{"compound": "MgO", "space_group": "Fm-3m", "system": "Au on Mg's site, charge +1, spin 1, about Oh symmetry, nucleus: Mg with 6 O at 2.06 to 2.10 Å, 4.26 Å from the atom with the most spin, mean of 6 alike", "method": "hybrid DFT (HSE06)", "CQ(²⁵Mg) [MHz]": 0.32, "atomic spin population (Voronoi partitioning) [electrons]": 0.009, "atomic s spin population ρs (PAW sphere) [electrons]": 0.001, "integrated p spin density inside the atomic PAW sphere [electrons]": 0.002, "d contribution to the site's PAW-sphere spin magnetisation [electrons]": 0.001}